First-principles data

## Cm2O2(CO3) (Cmcm)
DFT-r2SCAN results
conduction-band density-of-states effective mass: 1.3 m0
effective DOS N$_c$ (T = 300 K): 3.9e+19 cm⁻³
energy of the next same-spin conduction band above the lowest conduction band: 0.00 eV
effective mass (holes): 12 m0
hole density-of-states effective mass: 17 m0
effective density of states in the valence band at 300 K: 1.8e+21 cm⁻³

## RbK4Pu3O12 (Im-3m)
DFT-r2SCAN results
conduction-band density-of-states effective mass: 1.2 m0
effective DOS N$_c$ (T = 300 K): 3.4e+19 cm⁻³
energy of the next same-spin conduction band above the lowest conduction band: 0.45 eV
opposite-spin CB edge relative to the overall CB minimum: 0.44 eV
effective mass (holes): 5.0 m0
hole density-of-states effective mass: 4.0 m0

## tetragonal K$_3$ReClF$_6$ (P4/mbm, #127)
DFT-r2SCAN results
conduction-band density-of-states effective mass: 16 m0
effective DOS N$_c$ (T = 300 K): 1.6e+21 cm⁻³
energy of the next same-spin conduction band above the lowest conduction band: 0.00 eV
opposite-spin CB edge relative to the overall CB minimum: 1.45 eV
effective mass (holes): 48 m0
hole density-of-states effective mass: 27 m0

## monoclinic Li$_2$FeAlO$_4$ (Pc, #7)
r2SCAN+U results
conduction-band density-of-states effective mass: 42 m0
effective DOS N$_c$ (T = 300 K): 6.8e+21 cm⁻³
energy of the next same-spin conduction band above the lowest conduction band: 0.00 eV
effective mass (holes): 6.6 m0
hole density-of-states effective mass: 6.7 m0
effective density of states in the valence band at 300 K: 4.3e+20 cm⁻³